Formula, Case, Functional, Remark, "Reverse barrier height, E_b,rev, from products at infinite separation on the surface [eV]"
the reaction CH3OH* + F* → CH3O* + HF* on Mo(110) precovered with 7.1 F per nm², 1.12 nm² cell, rev-vdW-DF2, "this method missed its lab check on clean surfaces' barriers; the layer rearranges into a higher form than its reference, and a lower one may exist; an adsorbed state may be short-lived", 0.46